DFT results

MgZr5N6 in C2/m, wavelength: 633, thickness: 10 | DFT-r2SCAN | difference in reflectivity between polarization directions at a wavelength of 633 nm: 10 points